crystal, functional, remark, result
the reaction CH3NCH* → CH3NC* + H* on Ru(0001), harmonic transition-state theory on r²SCAN+rVV10//rev-vdW-DF2, the same calculation in rev-vdW-DF2 missed its lab check on barriers, "decadic logarithm of the forward rate coefficient in s⁻¹ at 200 °C 7.4; decadic logarithm of the forward rate coefficient in s⁻¹ at 300 °C 8.5; decadic logarithm of the forward rate coefficient in s⁻¹ at 400 °C 9.3; log10 kb (s⁻¹ per site, unit coverages) at 300 °C 6.6"
MoCl2* + H* → MoCl* + HCl* on the Si-terminated (10-11) surface of hexagonal MoSi2, harmonic transition-state theory on r²SCAN+rVV10//rev-vdW-DF2, "the same calculation in rev-vdW-DF2 missed its lab check on barriers; a bond is so stretched that an adsorbate may be little more than its pieces; the saddle is only one stage's, and another may be higher; the path may not begin at the reactant's pose; DFT didn't follow the whole path", "common logarithm of the rate constant of the forward reaction in s⁻¹ per site, at 200 °C and unit coverages -2.1; common logarithm of the rate constant of the forward reaction in s⁻¹ per site, at 300 °C and unit coverages 0.5; common logarithm of the rate constant of the forward reaction in s⁻¹ per site, at 400 °C and unit coverages 2.4"
SiHF3* → SiHF2* + F* on Ni/Si-terminated NiSi(111), harmonic transition-state theory on optB88-vdW//rev-vdW-DF2, the same calculation in rev-vdW-DF2 missed its lab check on barriers, "decadic logarithm of the forward rate coefficient in s⁻¹ at 200 °C 2.5; decadic logarithm of the forward rate coefficient in s⁻¹ at 300 °C 4.1; decadic logarithm of the forward rate coefficient in s⁻¹ at 400 °C 5.3; log10 kb (s⁻¹ per site, unit coverages) at 300 °C -3.0; log10 of the reactive sticking probability at 300 °C -8.5"
reaction IrCp(CO)2* → Ir(CO)2* + (Cp)* on Al/Ir-terminated IrAl(110), harmonic transition-state theory on optB88-vdW//rev-vdW-DF2, the same calculation in rev-vdW-DF2 missed its lab check on barriers; DFT didn't follow the whole path, "decadic logarithm of the forward rate coefficient in s⁻¹ at 200 °C 9.1; decadic logarithm of the forward rate coefficient in s⁻¹ at 300 °C 9.8; decadic logarithm of the forward rate coefficient in s⁻¹ at 400 °C 10.4; log10 kb (s⁻¹ per site, unit coverages) at 300 °C 7.1; log10 of the reactive sticking probability at 300 °C 0.0"